Simulation summary

We ran harmonic transition-state theory on optB88-vdW//rev-vdW-DF2 on the formation of OH* and H* from H2O* on the Mo(321) slab with Cp preadsorbed at a surface density of 2.4 nm⁻² (slab cell with a surface area of 1.67 nm²) (remark: the same calculation in rev-vdW-DF2 missed its lab check on clean surfaces' barriers; the layer has a lower arrangement that the search missed) and found that its decadic logarithm of the forward rate coefficient in s⁻¹ at 200 °C is 10.5, its decadic logarithm of the forward rate coefficient in s⁻¹ at 300 °C is 10.9 and its decadic logarithm of the forward rate coefficient in s⁻¹ at 400 °C is 11.2.
We ran harmonic transition-state theory on RPBE//rev-vdW-DF2 on ligand dissociation Ir(C2H4)(acac)* → acac* + Ir(C2H4)* on the (100) facet of Ir (acac: acetylacetonate) (remark: the saddle is mainly another motion than the bond's breaking) and found that its decadic logarithm of the forward rate coefficient in s⁻¹ at 200 °C is 10.7, its decadic logarithm of the forward rate coefficient in s⁻¹ at 300 °C is 11.0, its decadic logarithm of the forward rate coefficient in s⁻¹ at 400 °C is 11.3 and its log10 of the reverse rate constant in s⁻¹ at 300 °C, per site at unit coverages is 7.8.
When H loss from adsorbed SiHCl3 to give SiCl3* and H* on the Ni/Si termination of NiSi(111) after preadsorption of 1.7 CH2CHCH2/nm² (slab cell with a surface area of 1.16 nm²) is calculated with harmonic transition-state theory on RPBE//rev-vdW-DF2 (remark: may be too fast, as any rise to the separated fragments isn't counted; the reactant is unbound in this method, so this means little), the decadic logarithm of the forward rate coefficient in s⁻¹ at 200 °C is 7.4, the decadic logarithm of the forward rate coefficient in s⁻¹ at 300 °C is 8.2 and the decadic logarithm of the forward rate coefficient in s⁻¹ at 400 °C is 8.7.
We ran harmonic transition-state theory on optB88-vdW//rev-vdW-DF2 on the reaction Si3H8* → SiH3SiH2SiH2* + H* on Si-terminated MnP-type RhSi(011) (axes b < a < c) precovered with 4.4 PF3 per nm² (1.58 nm² cell) (remark: the same calculation in rev-vdW-DF2 missed its lab check on clean surfaces' barriers; it may split as it lands; the saddle has no imaginary mode on a rigid slab) and found that its decadic logarithm of the forward rate coefficient in s⁻¹ at 200 °C is 9.3, its decadic logarithm of the forward rate coefficient in s⁻¹ at 300 °C is 9.6 and its decadic logarithm of the forward rate coefficient in s⁻¹ at 400 °C is 9.7.
We ran harmonic transition-state theory on RPBE//rev-vdW-DF2 on the reaction Zr(N(CH3)2)4* → Zr(N(CH3)2)3* + N(CH3)2* on Al-terminated D023-ZrAl3(110) and found that its decadic logarithm of the forward rate coefficient in s⁻¹ at 200 °C is 10.0, its decadic logarithm of the forward rate coefficient in s⁻¹ at 300 °C is 10.5, its decadic logarithm of the forward rate coefficient in s⁻¹ at 400 °C is 10.8, its log10 of the reverse rate constant in s⁻¹ at 300 °C, per site at unit coverages is -1.8 and its log10 of the reactive sticking probability at 300 °C is -12.5.
When the TiSi2(131) surface step SiCl3CH3(ad) → SiCl2CH3(ad) + Cl(ad) (Strukturbericht C54, Si/Ti-terminated, cell edges a < b < c) is calculated with harmonic transition-state theory on rev-vdW-DF2 (remark: this method missed its lab check on barriers), the decadic logarithm of the forward rate coefficient in s⁻¹ at 200 °C is 9.9, the decadic logarithm of the forward rate coefficient in s⁻¹ at 300 °C is 10.3, the decadic logarithm of the forward rate coefficient in s⁻¹ at 400 °C is 10.6, the log10 of the reverse rate constant in s⁻¹ at 300 °C, per site at unit coverages is -8.7 and the log10 of the reactive sticking probability at 300 °C is 0.0.
We ran harmonic transition-state theory on RPBE//rev-vdW-DF2 on SiH2Cl2* → SiHCl2* + H* over RuSi(110) in the CsCl structure type, Ru/Si-terminated, carrying 3.1 PF3/nm² (slab cell with a surface area of 0.97 nm²) (remark: it may split as it lands) and found that its decadic logarithm of the forward rate coefficient in s⁻¹ at 200 °C is 11.0, its decadic logarithm of the forward rate coefficient in s⁻¹ at 300 °C is 11.4 and its decadic logarithm of the forward rate coefficient in s⁻¹ at 400 °C is 11.7.
We ran harmonic transition-state theory on RPBE//rev-vdW-DF2 on the reaction Rh(EtCp)(cod)* + O* → Rh(cyclo[CH2CH2CHCHCH2CHCHCH])(EtCp)* + OH* on Rh(100) (cod: 1,5-cyclooctadiene) (remark: an adsorbed state has a lower form, perhaps behind a barrier; a lower path, on which other bonds change too, may exist) and found that its common logarithm of the rate constant of the forward reaction in s⁻¹ per site, at 200 °C and unit coverages is -3.4, its common logarithm of the rate constant of the forward reaction in s⁻¹ per site, at 300 °C and unit coverages is -0.5 and its common logarithm of the rate constant of the forward reaction in s⁻¹ per site, at 400 °C and unit coverages is 1.5.
When the reaction AlH3(N(CH3)3)* → AlH3* + N(CH3)3* on Al-terminated θ-CuAl2(001) precovered with 2.2 Me-amd per nm² (1.83 nm² cell, Me-amd: N,N'-dimethylacetamidinate) is calculated with harmonic transition-state theory on rev-vdW-DF2 (remark: this method missed its lab check on clean surfaces' barriers; the layer has a lower arrangement that the search missed; the layer rearranges into a higher form than its reference, and a lower one may exist; no saddle, and the path may rise further; may be too fast, as any rise to the separated fragments isn't counted), the decadic logarithm of the forward rate coefficient in s⁻¹ at 200 °C is 2.3, the decadic logarithm of the forward rate coefficient in s⁻¹ at 300 °C is 4.2, the decadic logarithm of the forward rate coefficient in s⁻¹ at 400 °C is 5.5 and the log10 of the reactive sticking coefficient at 300 °C, neglecting site blocking by the layer is -4.0.
When CH3CH(CH3)OH* → CH3CH(CH2)OH* + H* on Ru(0001) precovered with 2.0 CH2CHCHCH2/nm² (slab cell with a surface area of 1.02 nm²) is calculated with harmonic transition-state theory on RPBE//rev-vdW-DF2 (remark: may be too fast, as any rise to the separated fragments isn't counted; the reactant is unbound in this method, so this means little), the decadic logarithm of the forward rate coefficient in s⁻¹ at 200 °C is 2.5, the decadic logarithm of the forward rate coefficient in s⁻¹ at 300 °C is 4.2 and the decadic logarithm of the forward rate coefficient in s⁻¹ at 400 °C is 5.5.
We ran harmonic transition-state theory on r2SCAN+rVV10//rev-vdW-DF2 on the reaction MoCp2* → Mo(cyclo[CCHCHCHCH])(Cp)* + H* on Si-terminated Mo5Si3(110) (remark: the same calculation in rev-vdW-DF2 missed its lab check on barriers) and found that its decadic logarithm of the forward rate coefficient in s⁻¹ at 200 °C is 10.3, its decadic logarithm of the forward rate coefficient in s⁻¹ at 300 °C is 10.9, its decadic logarithm of the forward rate coefficient in s⁻¹ at 400 °C is 11.2 and its log10 of the reverse rate constant in s⁻¹ at 300 °C, per site at unit coverages is 3.0.
We ran harmonic transition-state theory on optB88-vdW//rev-vdW-DF2 on the reaction MoI4* + SiCl3* → MoI3* + SiCl3I* on Mo/Si-terminated tetragonal MoSi2(110) (remark: the same calculation in rev-vdW-DF2 missed its lab check on barriers) and found that its common logarithm of the rate constant of the forward reaction in s⁻¹ per site, at 200 °C and unit coverages is 4.8, its common logarithm of the rate constant of the forward reaction in s⁻¹ per site, at 300 °C and unit coverages is 6.2, its common logarithm of the rate constant of the forward reaction in s⁻¹ per site, at 400 °C and unit coverages is 7.2 and its log10 of the reverse rate constant in s⁻¹ at 300 °C, per site at unit coverages is 11.8.
We ran harmonic transition-state theory on rev-vdW-DF2 on H loss from SiH3Cl* to give SiH2Cl* and H* on the Si-terminated (110) facet of Mo3Si already carrying 7.4 Br adatoms per nm² (slab cell with a surface area of 1.35 nm²) (remark: this method missed its lab check on clean surfaces' barriers; the layer rearranges into a higher form than its reference, and a lower one may exist) and found that its decadic logarithm of the forward rate coefficient in s⁻¹ at 200 °C is 2.6, its decadic logarithm of the forward rate coefficient in s⁻¹ at 300 °C is 4.0, its decadic logarithm of the forward rate coefficient in s⁻¹ at 400 °C is 5.1, its log10 of the reverse rate constant in s⁻¹ at 300 °C, per site at unit coverages is 9.6 and its log10 of the reactive sticking coefficient at 300 °C, neglecting site blocking by the layer is -8.8.
We ran harmonic transition-state theory on r2SCAN+rVV10//rev-vdW-DF2 on AlFI2* → AlI2* + F* on the Al-terminated NiAl(100) surface (remark: the same calculation in rev-vdW-DF2 missed its lab check on barriers) and found that its decadic logarithm of the forward rate coefficient in s⁻¹ at 200 °C is 7.4, its decadic logarithm of the forward rate coefficient in s⁻¹ at 300 °C is 8.3, its decadic logarithm of the forward rate coefficient in s⁻¹ at 400 °C is 8.9 and its log10 of the reactive sticking probability at 300 °C is 0.0.
When the reaction Hf(N(CH3)2)3(NH2)(Cp)* → Hf(N(CH3)2)3(Cp)* + NH2* on Hf/N-terminated HfN(100) is calculated with harmonic transition-state theory on rev-vdW-DF2 (remark: this method missed its lab check on barriers; only an estimate, as no saddle converged), the decadic logarithm of the forward rate coefficient in s⁻¹ at 200 °C is 3.4, the decadic logarithm of the forward rate coefficient in s⁻¹ at 300 °C is 5.0, the decadic logarithm of the forward rate coefficient in s⁻¹ at 400 °C is 6.2 and the log10 of the reverse rate constant in s⁻¹ at 300 °C, per site at unit coverages is 10.3.
When Al(N(CH3)2)(EtCp)(ads) → Al(EtCp)(ads) + N(CH3)2(ads) on IrAl(110) (mixed Al/Ir termination) is calculated with harmonic transition-state theory on rev-vdW-DF2 (remark: this method missed its lab check on barriers; an adsorbate's ring lies on the surface, and has nearly left its metal; the barrier may be far too high, as the path may not begin at the reactant's lowest pose), the decadic logarithm of the forward rate coefficient in s⁻¹ at 200 °C is 1.5, the decadic logarithm of the forward rate coefficient in s⁻¹ at 300 °C is 3.6 and the decadic logarithm of the forward rate coefficient in s⁻¹ at 400 °C is 5.0.